Compound, Symmetry, Case, Theory, Remark, Result
monoclinic hafnium oxide, -, Ta_{Hf}–Sn_{Hf} pair, HSE06, -, total magnetization for charge state q = +1 0 μ_B; total magnetization for charge state q = -1 0 μ_B
alpha-quartz SiO2, P3221, C on O's site next to N on O's site, HSE06, C_O–N_O(-1) has rearranged away from the named sites; C_O–N_O(-1) may not be converged, total magnetization for charge state q = -1 0 μ_B
α-alumina, "R3̄c, no. 167", Hᵢ–Ge_{Al} pair, HSE06, -, total magnetization for charge state q = +2 0 μ_B; total magnetization for charge state q = 0 0 μ_B; total magnetization for charge state q = -1 1 μ_B; total magnetization for charge state q = -2 0 μ_B
4H-silicon carbide, -, S_{C}–C_{Si} pair, HSE06, C_Si–S_C(+2) can rearrange into a lower defect; C_Si–S_C can rearrange into a lower defect, total magnetization for charge state q = +2 0 μ_B
wurtzite gallium nitride, "P6₃mc, no. 186", Fᵢ–Li_{Ga} pair, HSE06, Li_Ga–F_i(0) can rearrange into a lower defect; Li_Ga–F_i can rearrange into a lower defect, total magnetization for charge state q = 0 1 μ_B